GaRu3Sc4 in #166 / GGA-PBEsol / cell volume per atom: 16 Å³ per atom
SnSbAs2 in #160, Pb atom occupying a Sb lattice site, substitution level 1/7 / HSE06 hybrid DFT / density of states within about 0.4 eV of the Fermi energy: 0.340 states/eV per atom
AuCuCaSiSe4 in #5 / PET-OMat-S+D3(BJ) (machine-learned potential) / formation energy from the elements: -0.6 eV/atom
NiRuCaSi2 in #119, (100) surface, film thickness 7.9 Å / GGA-PBEsol / E_surf: 1.9 J/m2
Zn3AuPt2Y3 in #189, (10-10) surface, film thickness 18.9 Å / HSE06 hybrid DFT / electron work function: 3.2 eV
FeCoPt2 in Pmmm, (110) surface, 8.7 Å film / GGA-PBEsol / net magnetic moment μ: 1.4 μB per atom
FeNaCs2H6 in #164, (11-20) surface, film thickness 9.2 Å / HSE06 hybrid DFT (remark: doubtful: it includes the strain energy of another functional's geometry) / E_surf: -0.1 J/m2
GdB2 (gadolinium diboride), (11-20)-oriented slab, ~8 Å thick / HISS / electron work function: 2.9 eV
Pd6Pt3AlLi2 in #12 / r2SCAN-L / formation energy from the elements: -0.4 eV/atom
AlAg in #156, Zn atom occupying an Al lattice site (site 1 of 3), Zn doping level: 3.7% / r2SCAN meta-GGA / density of states within about 0.4 eV of the Fermi energy: 0.278 states/eV per atom
CrMo3Nb4 in #123, (110) surface, film thickness 4.5 Å / HSE12 / density of states within about 0.2 eV of the Fermi energy: 0.531 states/eV per atom / near-E_F spin polarization: 2.87 % / maximum spin magnetic moment on a single atom: 3.133 μB
BiZnCu in #216, (110) surface, film thickness 4.4 Å / r2SCAN+SOC / calculated VBM–CBM gap: 0.0 eV
SnAgNb4C2 in #187 / PET-MAD-S 1.6 (machine-learned potential) / formation energy from the elements: -0.4 eV/atom
PdCoLaP2 in #129 / PET-OMat-S (machine-learned potential) / lowest optical phonon frequency at Γ (imaginary shown as negative): 88.56 cm-1
Sr3TiO5 in I4/mcm, Na substituting for Sr (10-fold site), 1 in 12 / BLYP / net spin magnetization integrated over the cell: 1.003 μB / maximum spin magnetic moment on a single atom: 0.189 μB
CoPt4Ni4 in I4/mmm / HSE06 hybrid DFT / net magnetic moment μ: 0.8 μB per atom
Y8Sb3Te4 in #12, Se atom occupying a Te lattice site (site 3 of 3), substitution level 1/8 / HSE06 hybrid DFT / ΔE_sub: -0.9 eV
NbLiTe2 in #194, Ti atom occupying a Nb lattice site, substitution level 1/8 / r2SCAN meta-GGA (remark: doubtful) / net spin magnetization integrated over the cell: 0.224 μB / maximum spin magnetic moment on a single atom: 0.130 μB
Ga2MoTa2 in #127, (100) surface, film thickness 13.4 Å / GGA-PBEsol / electron work function: 4.5 eV
TiAl2 in Cmmm, Mn substituting for Al (site 1 of 3), 1 in 24 / HSE03 (remark: doubtful) / net spin magnetization integrated over the cell: 3.321 μB
TiVAs in P4/nmm, (100) surface, 8.9 Å film / HSE06 hybrid DFT / electron work function: 3.9 eV
ZnNi4 in #87, (110) surface, film thickness 11.8 Å / GGA-PBEsol / net magnetic moment μ: 0.3 μB per atom
CdPb4Te5 in #12, Sn atom occupying a Pb lattice site (site 2 of 2), substitution level 1/12 / rev-vdW-DF2 (remark: doubtful: it includes the strain energy of another functional's geometry) / ΔE_sub: 0.3 eV
PtRuTa2 in #12, (001) surface, film thickness 14.5 Å / HSE06 hybrid DFT / electron work function: 4.3 eV